Calculated properties

The initial uptake of (2,4-dimethylpentadienyl)(ethylcyclopentadienyl)ruthenium with no inhibitor on native copper oxide, modeled as Cu<sub>2</sub>O(100) with 5.6 bridging OH groups per nm², versus amorphous SiO<sub>2</sub> with 4.1 OH groups per nm² (precursor gas at 10 Pa) was studied in transition-state theory on r²SCAN+rVV10 (no better than guessing on published processes) (remark: this method missed its lab check on sticking probabilities; first steps on ideal surfaces, not a film's selectivity; one patch of a glass that a learned potential made; the slab has a lower form; this approach missed its lab check on selectivity; uptake on SiO2 is rough; uptake on oxidised Cu may be too low), where its log₁₀(r(oxidised Cu)/r(SiO<sub>2</sub>)), T = 250 °C equals 0.7 and its log₁₀(r(oxidised Cu)/r(SiO<sub>2</sub>)), T = 350 °C equals -0.5.